| formula | space group | system | theory | remark | result |
|---|---|---|---|---|---|
| CrSi2 | P6222, hexagonal | C40 phase, under uniaxial tensile stress along [2-1-10] | r²SCAN | - | deformation energy ΔE at 15% strain in tension 225.2 meV/atom; deformation energy ΔE at 17.5% strain in tension 285.0 meV/atom; deformation energy ΔE at 20% strain in tension 344.7 meV/atom; deformation energy ΔE at 22.5% strain in tension 401.2 meV/atom |
| H-covered GaN(000-1) | - | reaction GaCl(g) + H* → GaHCl* (insertion in a surface bond) at a surface N atom, H on three top atoms in four, 1.05 nm² cell | transition-state theory on rev-vdW-DF2//r2SCAN+rVV10 | not checked against measurements | log10 of the reaction rate per free site in s⁻¹ from the gas at 1 Torr and 700 °C 0.3; log10 of the reaction rate per free site in s⁻¹ from the gas at 1 Torr and 900 °C 0.8; log10 of the reaction rate per free site in s⁻¹ from the gas at 1 Torr and 1100 °C 1.1; base-10 logarithm of the rate constant (s⁻¹) at 700 °C, with the adsorbed state as the initial state 4.3; base-10 logarithm of the rate constant (s⁻¹) at 900 °C, with the adsorbed state as the initial state 5.8; base-10 logarithm of the rate constant (s⁻¹) at 1100 °C, with the adsorbed state as the initial state 6.8 |
| polar Pca2₁ phase of ZrO2 with 12.5 cat.% Ce | - | (001) film, 0% biaxial strain, one Zr28Ce4O64 SQS, lowest-barrier unconstrained switching path found, 32 f.u. | PBEsol | not checked against measurements | ΔEsw (switching barrier) 20.7 meV per formula unit |
| otherwise clean Si(111)-2×2 with adatoms | - | reaction Br* + H* → HBr(g) (recombinative desorption) at an adatom and the nearest rest atom (Ge-Br and Ge-H), 1.54 nm² surface cell | HSE06-D3(BJ)//r2SCAN+rVV10 | its k-points omit Γ, so the gap may be too wide | calculated band gap of the thin slab before the reaction step (surface states included) 1.03 eV; vacuum-referenced highest occupied level of the unreacted slab -5.51 eV; lowest unoccupied eigenvalue of the slab prior to the step (E_vac = 0) -4.49 eV; calculated band gap of the thin slab after the reaction step (surface states included, any gas-phase product removed) 1.03 eV; E_HOMO − E_vac of the slab after the reaction step with any gaseous product removed -5.20 eV; lowest unoccupied eigenvalue of the final-state slab (E_vac = 0, any gas-phase product removed) -4.17 eV |
| a-In–Ga–Zn–O with cation ratio In:Ga:Zn = 10:1:1 | - | mean spectrum of 56 random O atoms, no defects, spectrum broadened by 1 eV and calibrated in energy to the experimental ZnO peak | r2SCAN with a full core hole | not checked against measurements; a learned potential made the glass | σ_peak (O K-edge absorption, 1st of 2 peaks) 0.93 Mb; X-ray absorption cross-section σ at the 2nd of 2 O K-edge peaks 0.71 Mb |
| sulfur-modified NiSi(010) (initially bare, 0.9 adsorbed S/nm², Pnma indexing with b as the smallest lattice constant) | - | reaction 1/2 S2(g) → S(surface), surface unit cell of 1.13 nm² | r2SCAN+rVV10 | not checked against measurements; a rebuilt layer, which a real surface needn't reach; the starting surface has a lower form | mean ΔE_rxn from zero up to this coverage -2.80 eV |
| AlAs | - | O substituting for As, M_tot = 0 μ_B at q = +1, M_tot = 1 μ_B at q = 0 | HSE06 | - | donor level (+1/0) above Ev 1.42 eV; donor ionization energy (+1/0) 0.66 eV |
| bare (0001)-oriented rhenium surface | - | ordered monolayer of the amine C6H7N (R-NH2 → RNH2*, R = phenyl), areal density 4.36 nm⁻², 2-molecule supercell | optB88-vdW on rev-vdW-DF2 geometries | not checked against measurements; noisy by about 0.05 eV | substrate workfunction (WF) before SAM deposition 5.26 eV |
| monoclinic ZrO2(-111) hydroxylated to 4.5 bridged OH groups/nm² | - | surface Zr atom (bonded to 6 O, and to Cl of the adsorbate; 1.6 Å below the adsorbate-free surface's top heavy atom) beside reacted SOCl2 (split into OS (on O and Zr), HCl (with H from the slab, on Zr) and Cl (on Zr)), θ = 0.75 nm⁻² | PBEsol ΔSCF on r2SCAN+rVV10 geometries | its lab check passed, but had no case like this; other products may be lower; less sure for a transition metal in a compound | Zr 3d5/2 BE shift from the substrate signal -0.21 eV |
| hydroxylated monoclinic HfO2(-111), with 2.3 terminal OH and 2.3 bridging OH per nm² | - | Si atom (in C4H12NSi; bonded to 2 H and N, and to O of the surface) of the adsorbed product of the step O-H* + SiH2(NEt2)2 → O-SiH2(NEt2)* + HNEt2, coverage 0.76 per nm² | HSE06 ΔSCF on r2SCAN+rVV10 geometries | its lab check passed, but had no case like this; the product may have lower forms | EB(Si 2p3/2) (adsorbate-free surface E_vac = 0, calibrated to one experimental line) 106.22 eV |
| 4H-SiC | P63mc, hexagonal | defect pair of P substituting for C and Sc substituting for Si, on the quasi-cubic site of C and the quasi-cubic site of Si, net spin 1 μB at charge +1 and 0 μB at charge 0 | HSE06 + one-dimensional multiphonon theory | near or past the s-wave limit, so it only shows fast capture; such values missed their lab check badly, and real capture can be far faster | direct multiphonon hole capture cross-section at 300 K, charge state 0 3.8e-14 cm²; direct multiphonon hole capture cross-section at 150 K, charge state 0 5.5e-14 cm²; direct multiphonon hole capture cross-section at 450 K, charge state 0 2.9e-14 cm²; hole trapping coefficient at 300 K via direct multiphonon emission, trap charge state 0 prior to capture 3.4e-07 cm³/s; apparent activation energy Eσ for hole capture at charge 0, from the cross-section near 300 K -0.02 eV |
| MoSi2 | I4/mmm, tetragonal | (001) cleavage through a layer of substitutional Sc on Mo sites, C11b structure, 2.44 Sc per nm² or 1 per 4 primitive cells of the plane, neutral cell, cut between atomic planes 1.33 Å apart, with Si outermost on both sides, with Sc in the crystal before cleaving | r²SCAN | - | net Bader charge of scandium 1.33 e; minimum Sc-Si distance 2.674 angstrom; dilation normal to the plane of the sheet 0.11 angstrom |